Computed values

Task: estimate the DFT-PBEsol result for a neutral vacant C site (site 1 of 2) in 4H-carborundum (72-atom supercell).
Answer: largest local magnetic moment (spin contribution) 0.340 Bohr magnetons

Q: What does DFT-PBEsol give for the gallium(III) antimonide (1 1 0) surface (8.6 Å thick film)?
A: The computed electronic band gap is 0.48 eV.
Experimentally, bulk GaSb (sphalerite, F-43m) has a band gap of 0.7 eV.

Task: estimate the DFT (LDA) result for a two-dimensional (2D) nanosheet of AlGaTeSe.
Answer: computed electronic band gap 1.73 eV

Task: estimate the DFT-r2SCAN result for the (100) surface of cristobalite-type BAsO4 [I-4] (4.6 Å film).
Answer: conduction band minimum below the vacuum level 3.37 eV

Task: estimate the MACE-MPA-0 (machine-learned potential) result for B at the Si position (site 1 of 3) in SnSi₃Ge₄ [Cm] (sublattice concentration 1/12).
Answer: substitution energy E_sub 0.96 eV

Task: estimate the DFT-PBEsol result for Al2NP [R3m].
Answer: lattice constant a 3.447 Å and c 17.43 Å

Q: What does MACE-MPA-0+D3(BJ) (machine-learned potential) give for a neutral vacant O site (next to 2 Nb) in TaNbO₅ [Pm] (28-atom supercell, referenced to the pure elements) (remark: doubtful)?
A: The formation energy is 4.35 eV.

Q: What does DFT-r2SCAN give for the Cd₂AsCl (11-20) surface [P3m1] (4.4 Å thick film)?
A: The conduction band minimum below the vacuum level is 3.62 eV.

Task: estimate the r2SCAN+D3(BJ)-ATM result for a two-dimensional (2D) nanosheet of WVS₄ [C2/m] (2 layers thick).
Answer: cleavage energy 0.37 J/m^2

Q: What does DFT-PBEsol give for Ba4Sr [I4/m]?
A: The lattice constant a is 10.82 Å, the c is 4.852 Å, the density is 3.725 g/cc, the mean NN distance is 4.185 Å and the minimum interatomic distance is 4.185 Å.

Q: What does LAK give for Li4SiGe3O10 [P1] (remark: doubtful: it includes the strain energy of another functional's geometry)?
A: The mixing energy relative to Li₂Si₂O₅ and Li₂Ge₂O₅ in the Ccc2 structure is 4.228 meV atom⁻¹.

Q: What does DFT-PBE give for KRbPd₃Te₄ [Fdd2]?
A: The E_form is -0.64 eV atom⁻¹.

Q: What does DFT-PBEsol give for the scheelite-type zirconium orthosilicate (0 0 1) surface (5.2 Å thick film)?
A: The surface energy γ is 1.06 J/m^2.

Q: What does DFT-PBEsol give for WMo₄ [Fmmm]?
A: The V/N is 15.4 A^3/atom.

Task: estimate the DFT-PBE result for a neutral Y-on-Nb antisite defect in YNbB₄ [Pmmm] (24-atom supercell, referenced to the pure elements) (remark: doubtful: it includes the strain energy of another functional's geometry).
Answer: formation energy 1.10 eV

Q: What does DFT-PBEsol give for Sc substituting for Ca (next to 1 Ge and 3 Si) in Sr2Ca2SiGe [Pmn21] (1 in 8)?
A: The lattice constant a is 4.878 Å, the b is 7.997 Å, the c is 8.935 Å, the mean dopant-site bond length (CN = 4) is 2.830 Å and the lattice volume change on a per-atom basis is -1.789 %.